## diamond cubic Si, complex of copper in an interstitial position and a substitutional tin atom, charge 0, spin 1/2, about C2v symmetry
r2SCAN on HSE06 geometries results
remark: probably depends on the cell's size
net spin on all the Cu atoms: 0.10 electrons
net spin on all the Si atoms: 0.89 electrons
net spin on all the Sn atoms: 0.01 electrons

## bixbyite Y2O3, copper replacing yttrium, charge -1, spin 1/2, on the Y site with 6 O at a mean 2.28 Å, about C1 symmetry
HSE results
net spin on all the Cu atoms: 0.74 electrons
net spin on all the O atoms: 0.25 electrons
net spin on all the Y atoms: 0.01 electrons

## alpha-quartz SiO2, complex of copper in an interstitial position and hafnium replacing silicon, charge 0, spin 1/2, about C1 symmetry
DD-PBE0 on HSE06 geometries results
remark: this charge is never the stable one
net spin on all the Cu atoms: 0.45 electrons
net spin on all the Hf atoms: 0.21 electrons
net spin on all the O atoms: 0.33 electrons
net spin on all the Si atoms: 0.01 electrons